When a (110)-oriented surface of tetrafluorobenzoquinone (#14) is calculated with r2SCAN+rVV10, the specific surface energy is 0.19 J m⁻².

We ran r²SCAN on Mn6Rh5Al (Cmmm) and found that its max. atomic moment is 3.75 μB, its μ_0M_s is 0.00 T, its spin polarization ratio at the Fermi energy (absolute value) is 0.00 % and its energy gain of the FM state over the most stable alternative spin configuration is -128 meV per magnetic atom.

When ScPd6Bi (#123) is calculated with r²SCAN, the V/N is 16.4 Å³/atom.

When LaHgGa (#186) is calculated with r²SCAN, the G-modulus is 41 GPa and the Young modulus is 101 GPa.

When the (10-11) surface of NbReSi (P-62m) is calculated with r²SCAN, the specific surface energy is 2.47 J m⁻².

We ran r2SCAN+U on kamiokite (Fe2Mo3O8) and found that its magnetic moment per atom is 0.00 Bohr magnetons per atom.

When Ba3Sc(CO3)F7 (#63) is calculated with r2SCAN+rVV10, the bulk modulus B is 68 GPa.

We ran r2SCAN+rVV10 on a (10-10)-oriented surface of Mg2CdTeSe2 (#186) and found that its specific surface energy is 0.44 J m⁻².

When LaFe9Ga4C (#140) is calculated with r²SCAN, the max. atomic moment is 2.70 μB, the μ_0M_s is 1.18 T, the spin polarization ratio at the Fermi energy (absolute value) is 15 % and the energy gain of the FM state over the most stable alternative spin configuration is 24 meV per magnetic atom.

We ran PBEsol on Al35SiAs36 (#164) and found that its V/N is 18.0 Å³/atom.

When MgInCrO4 (#74) is calculated with r2SCANh, the theoretical band-gap energy is 3.89 eV.

We ran r2SCAN+rVV10 on Sr3SbAs (#14) and found that its G-modulus is 19 GPa and its Young modulus is 48 GPa.